* ZnGePAs (Cc): DFT (PBEsol) enthalpy of formation -0.17 eV atom⁻¹
* BiGaO3 (No. 161): DFT (LDA) enthalpy of formation -1.82 eV atom⁻¹
* MgHg2Zn2S5 (Imm2): r²SCAN+D3(BJ) (remark: doubtful: it includes the strain energy of another functional's geometry) enthalpy of formation -0.82 eV atom⁻¹
* InSbGeTe4 (No. 160): DFT (LDA) enthalpy of formation -0.16 eV atom⁻¹
* Ag3Zn2Al (No. 65): DFT (PBEsol) enthalpy of formation -0.08 eV atom⁻¹
* KZnSO4F (No. 15): SevenNet-l3i5 (machine-learned potential) enthalpy of formation -1.78 eV atom⁻¹
* K2ThSnSeS3 (No. 6): PET-OMat-S (machine-learned potential) enthalpy of formation -1.37 eV atom⁻¹
* InGaSTe (P-3m1): DFT (LDA) enthalpy of formation -0.35 eV atom⁻¹
* Cu2NbAs2 (No. 164): r²SCAN+D3(BJ)+SOC enthalpy of formation -0.16 eV atom⁻¹
* LaSb2O4Br (No. 123): DFT (PBEsol) enthalpy of formation -2.01 eV atom⁻¹
* ScZn3GaS6 (No. 160): MACE-MPA-0 (machine-learned potential) enthalpy of formation -0.98 eV atom⁻¹
* Li2BaTe2 (No. 164): r²SCAN+D3(BJ) enthalpy of formation -1.54 eV atom⁻¹
* CaB2Se4 (No. 66): DFT (PBEsol) enthalpy of formation -0.66 eV atom⁻¹
* Al4N2AsSb (No. 25): DFT (PBEsol) enthalpy of formation -0.46 eV atom⁻¹
* VTaC2 (No. 99): PET-OMAD-S (machine-learned potential) enthalpy of formation -0.57 eV atom⁻¹
* NbVMo2 (No. 123): PET-OMAD-S (machine-learned potential) enthalpy of formation -0.07 eV atom⁻¹
* NaS2F2 (No. 12): DFT (r2SCAN) enthalpy of formation -1.38 eV atom⁻¹
* BaSr2CaSeS3 (No. 6): optB88-vdW enthalpy of formation -2.46 eV atom⁻¹
* TiSiO4 (No. 65): revTPSS enthalpy of formation -2.81 eV atom⁻¹
* In3GaSe4I4 (No. 1): HSE06+D3(BJ) enthalpy of formation -0.77 eV atom⁻¹
* Sn2SiGe4C (No. 8): DFT (PBEsol) enthalpy of formation 0.33 eV atom⁻¹
* ScBiO3 (No. 12): MACE-MPA-0 (machine-learned potential) enthalpy of formation -2.52 eV atom⁻¹
* Hf2AlSiGe (No. 44): DFT (PBEsol) enthalpy of formation -0.63 eV atom⁻¹
* Ti2W2C3 (No. 139): DFT (PBEsol) enthalpy of formation -0.45 eV atom⁻¹